Computed values

formula, space group, theory, result
Ga2ZnCo4Fe4Ti(101), #119, r2SCAN, surface energy σ 2.09 J m-2
BiPSe3, R3c, r2SCAN, magnetization M 0.00 Bohr magnetons per atom